DFT results

- Ta3Nb8 (space group C2/m), (001) surface, 6.2 Å film: DFT-r2SCAN work function φ 3.73 eV
- RhCu$_8$ (space group I4/mmm), (110) facet, 16.1 Å thick: PET-MAD-S 1.6 (machine-learned potential) surface energy γ 1.77 J/m2
- Ba$_2$MgZn$_3$Ga$_4$ (space group C222), cobalt substitutional on zinc (5-fold site), substitution level 1/9: optPBE-vdW N(E) within ~0.4 eV of E$_F$ 0.606 states/eV per atom
- K$_2$NaBi (space group P6$_3$/mmc): PET-OMAD-S (machine-learned potential) (remark: without LO-TO splitting) highest optical phonon frequency at Γ 147 1/cm
- Mg3BN3 (space group P63/mmc), Pt substituting for Mg (3-fold site), 1 in 24: DFT-HSE06 computed width of the largest electronic gap close to E$_F$ 1.262 eV, computed energy gap between occupied and unoccupied states 0.000 eV
- Ba$_2$Ga$_3$Al$_4$Ge (space group P$\bar{4}$m2): optB88-vdW N(E) within ~0.4 eV of E$_F$ 0.265 states/eV per atom
- TaPdCu4 (space group F-43m), Pt substituting for Pd, 1 in 4: DFT-r2SCAN energy of substitution -0.60 eV
- Hg$_3$S$_2$Se (space group Cc), (010) facet, 12.7 Å thick: vdW-DF2 computed minimum direct band gap 0.568 eV
- ordered Mg$_{0.5}$Zn$_{0.5}$La (space group Fm$\bar{3}$m), neutral magnesium monovacancy, relative to the pure elements, supercell of 32 atoms: PET-OMat-S (machine-learned potential) formation enthalpy 0.59 eV
- Rb4HCl2Br (space group P2/m), neutral Rb vacancy (next to 2 Br, 3 Cl and 1 H), 32-atom cell, from the pure elements: DFT-PBEsol formation enthalpy 3.32 eV
- Co$_3$In$_2$O$_8$ (space group C2/m), neutral cobalt monovacancy (site 2 of 2), 26-atom supercell: DFT (LDA) N(E) within ~0.4 eV of E$_F$ 0.566 states/eV per atom, spin polarisation of the electronic states near the Fermi level -43.98 %, cell spin magnetic moment 4.952 μB, maximum atom-resolved spin moment 0.952 μB
- AlBP$_2$ (space group Pmn2$_1$), gallium substitutional on aluminum, substitution level 1/8: DFT (LDA) computed width of the largest electronic gap close to E$_F$ 0.455 eV, computed energy gap between occupied and unoccupied states 0.455 eV